1. CsRbPd2Te4 (space group P2/c): r2SCAN+rVV10 density ρ 5.57 g/cm3, formation energy ΔE_cp relative to the most competing phases 43 meV/atom, crystal binding energy relative to isolated atoms 3.27 eV per atom